Simulation summary

When Ag₂GaVTe₄ (space group #82) (uniaxial [001] strain of +3%, laterally clamped) is calculated with BLYP, the magnetic moment is 0.25 Bohr magnetons per atom.

When CoNi₃B₂ (space group #42) is calculated with TPSS, the magnetic moment is 0.19 Bohr magnetons per atom.